First-principles data

Formula, Space group, Functional, Result
AsRb₃S₁₁Ta₂, "Cc, No. 9", r2SCAN+rVV10, effective mass of electrons 2.10 m_0
Ca₆In₅Pd, "Immm, No. 71", r2SCAN, electric field gradient V_zz at Pd 1.41 ×10²¹ V/m²; η_Q(Pd) 0.83; Pd quadrupolar coupling magnitude 22.4 MHz; highest-frequency Pd NQR line 6.10 MHz
yttrium molybdate, "C2/c, No. 15", r2SCAN, conduction-band effective mass 2° off the bc-plane normal 1.9 m_0; m_e* along b 3.9 m_0; electron effective mass m_e* at 2° from c 7.6 m_0
Mn₆O₁₂Ta, "R3̄, No. 148", r2SCAN+U, magnetic moment 1.21 μB per atom